{"compound": "one Li atom on free-standing monolayer 1H-MoS2 with two S vacancies, one in each face and as close as they can be, at 2% biaxial tension", "method": "HSE06+rVV10 on r2SCAN+rVV10 geometries", "remark": "not checked against measurements; the path crosses beside the opening", "out-of-plane migration barrier through the layer from the landing site [eV]": 4.03}
{"compound": "Sb single atom on free-standing graphene with a V_C defect whose 3 nearest-neighbour atoms are substituted by N", "method": "r2SCAN+rVV10", "remark": "not checked against measurements; assumes that the spin changes freely", "out-of-plane migration barrier through the layer from the landing site [eV]": 4.54}
{"compound": "single Pd atom on unsupported pristine monolayer hexagonal BN at 4% equibiaxial tensile strain", "method": "r2SCAN+rVV10", "remark": "not checked against measurements", "out-of-plane migration barrier through the layer from the landing site [eV]": 5.90}
{"compound": "Y adatom on free-standing h-BN monolayer containing a four-atom nanopore (one N and its three nearest neighbours) with O in place of its 6 rim atoms", "method": "rev-vdW-DF2 on r2SCAN+rVV10 geometries", "remark": "not checked against measurements; leaving the opening costs more", "out-of-plane migration barrier through the layer from the landing site [eV]": 0.29}
{"compound": "one Rh atom on a free-standing graphene monolayer with a divacancy and 4 substitutional O at its rim", "method": "r2SCAN+rVV10", "remark": "not checked against measurements", "out-of-plane migration barrier through the layer from the landing site [eV]": 1.75, "ΔE‡ for passage through the sheet from the most stable site [eV]": 1.94}
{"compound": "one Ni atom on free-standing monolayer h-BN with a single B vacancy, at 4% biaxial tension", "method": "r2SCAN+rVV10", "remark": "not checked against measurements; assumes that the spin changes freely; leaving the opening costs more", "out-of-plane migration barrier through the layer from the landing site [eV]": 0.29}
{"compound": "single Sr atom on freestanding monolayer h-BN with one N vacancy", "method": "rev-vdW-DF2 on r2SCAN+rVV10 geometries", "remark": "not checked against measurements", "Ea for penetration of the sheet from above, from the landing site [eV]": 6.16, "through-sheet diffusion barrier from below, starting at the landing site [eV]": 6.16}
{"compound": "one W atom on free-standing monolayer 1H-MoS2 with three empty S columns about one ring", "method": "RPBE on r2SCAN+rVV10 geometries", "remark": "not checked against measurements; may not be converged; leaving the opening costs more", "out-of-plane migration barrier through the layer from the landing site [eV]": 2.46}
{"compound": "single Co atom on unsupported pristine monolayer hexagonal BN at 2% equibiaxial tensile strain", "method": "RPBE on r2SCAN+rVV10 geometries", "remark": "not checked against measurements; assumes that the spin changes freely", "out-of-plane migration barrier through the layer from the landing site [eV]": 4.82}
{"compound": "single Y atom on unsupported graphene with a six-carbon hole (one ring) functionalized with H, one per rim atom on all 6 rim atoms", "method": "HSE06+rVV10 on r2SCAN+rVV10 geometries", "remark": "not checked against measurements", "out-of-plane migration barrier through the layer from the landing site [eV]": 1.38}
{"compound": "isolated Li atom on a suspended pristine 1H-TaS2 monolayer", "method": "rev-vdW-DF2", "remark": "not checked against measurements", "out-of-plane migration barrier through the layer from the landing site [eV]": 4.38}
{"compound": "single Ca atom on a freestanding 1L graphene sheet with no defects", "method": "r2SCAN+rVV10", "remark": "not checked against measurements; assumes that the spin changes freely", "out-of-plane migration barrier through the layer from the landing site [eV]": 11.41}
{"compound": "one Ga atom on a free-standing 1H-TaS2 sheet with an isolated Ta vacancy", "method": "rev-vdW-DF2", "remark": "not checked against measurements; a trap on the path costs more to leave", "out-of-plane migration barrier through the layer from the landing site [eV]": 0.08}
{"compound": "one Ti atom on substrate-free monolayer 1H-MoS2 with a Mo-centred vacancy complex that includes all six S neighbours, three from each face", "method": "HSE06+rVV10 on r2SCAN+rVV10 geometries", "remark": "not checked against measurements; the top is a crossing of two electronic states; the empty opening is metastable; assumes that the spin changes freely; leaving the opening costs more; this method shows no barrier at that structure", "out-of-plane migration barrier through the layer from the landing site [eV]": -0.23}
{"compound": "single V atom on freestanding monolayer h-BN with one B vacancy", "method": "HSE06+rVV10 on r2SCAN+rVV10 geometries", "remark": "not checked against measurements; leaving the opening costs more", "out-of-plane migration barrier through the layer from the landing site [eV]": 1.20}
{"compound": "one Cu atom on free-standing monolayer 1H-MoS2 with one S vacancy in the upper face, at 2% biaxial tension", "method": "rev-vdW-DF2 on r2SCAN+rVV10 geometries", "remark": "not checked against measurements", "Ea for penetration of the sheet from above, from the landing site [eV]": 3.95, "through-sheet diffusion barrier from below, starting at the landing site [eV]": 2.81}